Calculated properties

1. BaLu2NiO5 (Immm): hybrid DFT (HSE06) largest spin moment on one atom 1.704 μB
2. CsFe$_2$S$_3$ (C2/m, #12), V$_\text{Cs}^{0}$, calculated in a cell of 24 atoms: hybrid DFT (HSE06) (remark: doubtful) largest spin moment on one atom 3.113 μB
3. palmierite-type strontium orthovanadate, Rh$_\text{Sr}$ (10-fold site), on 1 of 6 sublattice sites: DFT (r2SCAN) (remark: doubtful: differences from other cells or methods may come from unequal k-meshes, smearings or other settings) largest spin moment on one atom 2.207 μB
4. NiTi$_2$O$_5$ (Cmcm, #63): DFT (PBEsol) largest spin moment on one atom 1.509 μB
5. ZrTaO$_4$ (P$\bar{1}$, #2), Ti$_\text{Zr}$, on 1 of 6 sublattice sites: HSE03 largest spin moment on one atom 1.018 μB
6. CeCoGe$_3$, slab cut parallel to the (100) plane, approximately 11 Å thick, with Y on the outermost Ce sites: DFT (PBEsol) largest spin moment on one atom 0.318 μB
7. (11$\bar{2}$0)-oriented CsYMnBr$_6$ surface (P312, #149), 14.0 Å slab: r2SCAN+rVV10 largest spin moment on one atom 4.604 μB
8. (110)-oriented MnPtCuAl surface (F$\bar{4}$3m, #216), 4.2 Å slab: DFT (PBEsol) largest spin moment on one atom 3.974 μB
9. MgVO$_3$ (Cmcm, #63): r2SCAN+rVV10 largest spin moment on one atom 0.788 μB
10. CuNiO$_2$ (P6$_3$/mmc, #194): hybrid DFT (HSE06) largest spin moment on one atom 1.341 μB
11. RuAgCu$_2$, slab cut parallel to the (11$\bar{2}$0) plane, approximately 8 Å thick: MS1 (remark: doubtful) largest spin moment on one atom 0.828 μB
12. Rb$_2$CoS$_2$ (Ibam, #72): mTASK (remark: not the ground state) largest spin moment on one atom 2.607 μB
13. MnGa2O4 (C2/m): DFT-LDA (remark: not the ground state) largest spin moment on one atom 4.761 μB; vs lab value: MnGa2O4 (cubic, Fd-3m): ordered moment 3.6 μB (for Mn, 4.2 K)
14. (11$\bar{2}$0)-oriented PbMn$_2$Cl$_6$ surface (P$\bar{3}$1m, #162), 6.4 Å slab: r2SCAN+rVV10 (remark: doubtful: the result may have an error that comes from the set-up or the analysis) largest spin moment on one atom 4.475 μB
15. In$_7$As$_2$Sb$_5$ (P1, #1), Sb$_\text{i}^{0}$, calculated in a cell of 42 atoms: hybrid DFT (HSE06) largest spin moment on one atom 0.136 μB
16. SnVPtS6 (Cm): r2SCAN+D3(BJ) largest spin moment on one atom 1.233 μB
17. (100)-oriented gadolinium oxychloride surface (P4/nmm, #129), 7.8 Å slab: HSE03 largest spin moment on one atom 6.931 μB
18. (10-10)-oriented CoAlF6 surface (R-3), 4.3 Å film: HSEsol largest spin moment on one atom 3.276 μB
19. USbSe (P4/nmm), (100) surface, 10.2 Å film: DFT (PBEsol) (remark: doubtful: differences from other cells or methods may come from unequal k-meshes, smearings or other settings) largest spin moment on one atom 2.220 μB
20. BaLa2RuO6 (R-3): DFT (r2SCAN) largest spin moment on one atom 1.357 μB
21. (001)-oriented perovskite yttrium chromite surface, 5.2 Å slab: PBEsol+U (remark: not the ground state) largest spin moment on one atom 2.826 μB
22. β-aluminum titanate, Ta$_\text{Ti}$, on 1 of 6 sublattice sites: DFT (r2SCAN) largest spin moment on one atom 0.167 μB
23. YTiSi2O7 (C2): r2SCAN+D3(BJ) largest spin moment on one atom 0.769 μB
24. KAgRuCl$_6$ (P312, #149): LMBJ largest spin moment on one atom 1.304 μB